According to PBEsol on HSE06 geometries, a Sr_Al center in wurtzite aluminum nitride (charge +2, spin 3/2, about Cs symmetry, nucleus: N with 4 Al at 1.85 to 1.91 Å, 2.78 Å from the atom with the most spin, mean of 2 alike) (remark: the ground state is unsure) has a ¹⁴N isotropic hyperfine coupling constant of 0.85 MHz, a ¹⁴N anisotropic hyperfine constant b (A∥ = a + 2b) of 1.25 MHz and a net spin within the atom's Voronoi cell of 0.074 electrons.